DFT results

At the DFT-PBEsol level, Y₂Ga₂Se [R3̄m] shows an elastic stiffness c44 of 61.34 GPa, a polarization-averaged intraband plasma energy of 2.969 eV, an unscreened plasma energy in the basal plane of 2.715 eV, a Drude plasma frequency for light polarized along c of 3.422 eV, a direction-averaged resistivity scaling figure of merit (ρ_0λ) of 31.54 10⁻¹⁶ Ω m² and a basal-plane ρλ of 38.20 10⁻¹⁶ Ω m².
According to DFT (r2SCAN), TiW [Cmmm] (remark: without LO-TO splitting) has a highest Γ-point phonon frequency of 240 cm^-1.
At the PET-OMAD-S (machine-learned potential) level, Sr₂PtH₄ [I4/mmm] shows a lowest ω_opt(Γ) (< 0 if imaginary) of 84.07 cm^-1.
At the DFT-PBEsol level, NaSrRhF₆ [P312] shows an enthalpy of formation of -2.6 eV per atom.
At the PET-OMAD-S (machine-learned potential) level, Ga₂AlBAs₄ [I4̄2m] shows a lowest ω_opt(Γ) (< 0 if imaginary) of 86.79 cm^-1, a mean phonon thermal conductivity κ_ph at a temperature of 300 K of 30.61 W m⁻¹ K⁻¹, an in-plane (⊥ c) lattice thermal conductivity at 300 K of 32.42 W m⁻¹ K⁻¹, a κ_L along the c axis at 300 K of 26.98 W m⁻¹ K⁻¹ and a mean phonon thermal conductivity κ_ph at 300 K, excluding phonon-isotope scattering of 31.09 W m⁻¹ K⁻¹.
According to DFT (r2SCAN), Ni₄BP [P4/mmm] has a near-Fermi-level density of states (DOS, window half-width ≈ 0.2 eV) of 0.475 states/eV per atom, a polarization-averaged intraband plasma energy of 5.741 eV, an unscreened plasma energy in the basal plane of 5.215 eV, a Drude plasma frequency for light polarized along c of 6.671 eV, a direction-averaged resistivity scaling figure of merit (ρ_0λ) of 8.687 10⁻¹⁶ Ω m² and a basal-plane ρλ of 10.85 10⁻¹⁶ Ω m².
According to BEEF-vdW, Pb₂ZnO₃ [Immm] has a conduction-band effective mass of 0.25 m₀.
At the SevenNet-0 (machine-learned potential) level, ZrMnCoGe [F4̄3m] shows a lowest ω_opt(Γ) (< 0 if imaginary) of 84.61 cm^-1.